formula, case, method, remark, "adsorption energy, defined as E(adsorbate/surface) − E(surface) − E(free adsorbate) [eV]"
AlMe2(OiPr) adsorbed on α-quartz SiO2(0001) with 9.7 geminal silanols per nm², "coverage 0.70 × 10¹⁴ cm⁻², molecular state", r²SCAN+rVV10, "this method missed its lab check; counts from the monomer, though the vapour can be largely dimers", -1.57